Simulation summary

ordered Ba1.5Sr0.5Ti2O5 (I4/mmm, #139)
functional: DFT-PBEsol
remark: without LO-TO splitting
maximum zone-center phonon frequency (no LO-TO splitting): 673 1/cm

Ag5Au3 (P2/m, #10)
functional: AM05
electronic density of states near the Fermi level (within about 0.2 eV): 0.261 states/eV per atom